Calculated properties

BaSr2Cu (space group R3m), K substituting for Sr (site 2 of 2), 1 in 14 / r2SCAN+SOC / density of states within about 0.4 eV of the Fermi level 0.998 states/eV per atom
Cu2 Ir1 Mg3 (space group P-3m1), neutral missing magnesium atom (next to 7 Cu, 1 Ir and 6 Mg), 48-atom cell / mBEEF / density of states within about 0.4 eV of the Fermi level 0.315 states/eV per atom
N6 Ti1 V1 W4 (space group Pm) / PBEsol / density of states within about 0.4 eV of the Fermi level 0.422 states/eV per atom
La1 Ni4 Sc1 (space group F-43m), substitutional tantalum impurity at the scandium site, 1 in 4 / HSE06 / density of states within about 0.4 eV of the Fermi level 0.533 states/eV per atom